Simulation summary

formula  space group  case  functional  remark  calculated energy band gap [eV]
AgCu₂SbTe₄  I4̄2m, tetragonal  under 2 GPa  HSE06  doubtful  0.41
Sr₂LaYAg₂Se₆  Cm, monoclinic  at the lattice parameters of Sr₂YLuAg₂Se₆  HSE06  -  1.32
AlB₂N₃  Cmc2₁, orthorhombic  under 8 GPa  MN12-SX  -  5.91
NaLi2Nb3O6  Cm  -  GW (G0W0 from HSE06)  -  2.65